| Compound | Case | Method | Remark | Result |
|---|---|---|---|---|
| hydroxylated monoclinic HfO2(-111), with 2.3 terminal OH and 2.3 bridging OH per nm² | surface Hf atom (bonded to 6 O, and to N of the adsorbate; 1.5 Å below the adsorbate-free surface's top heavy atom) beside intact adsorbed ZrCp(NMe2)3, coverage 0.76 per nm² | r²SCAN ΔSCF on r²SCAN+rVV10 geometries | its lab check passed, but had no case like this; less sure for a transition metal in a compound | Hf 4f7/2 BE shift from the substrate signal 0.09 eV; Hf 4f7/2 initial-state shift vs. the substrate line 0.11 eV; final-state term of ΔE$_B$(Hf 4f7/2) relative to the substrate peak -0.02 eV |
| silanol-terminated SiO$_2$ (α-cristobalite, (101) face) with 4.9 single ≡Si–OH sites per nm² | Hf atom (in C9H21HfO3; bonded to 3 O, and to 2 O of the surface) of the adsorbed product of the step O-H* + Hf(OiPr)4 → O-Hf(OiPr)3* + iPrOH, at a coverage of 0.61/nm² | HSE06 ΔSCF on r²SCAN+rVV10 geometries | not checked against measurements; the product may have lower forms; less sure for a transition metal in a compound | core-level Hf 4f7/2 binding-energy shift (relative to Hf bonded to 4 O in gaseous Hf(OiPr)4) 0.73 eV |
| dimerized Si(100) (2×1) with a monolayer of H, one on each dimer atom | Hf atom (bonded to 4 Cl and H) of intact adsorbed HfCl4, at a coverage of 0.85/nm² | PBEsol ΔSCF on r²SCAN+rVV10 geometries | not checked against measurements; less sure, as electrons probably drifted into a level that the hole pulls down; less sure for a transition metal in a compound | ΔBE(Hf 4f7/2) vs. gas-phase HfCl$_4$ (reference Hf bonded to 4 Cl) -1.85 eV |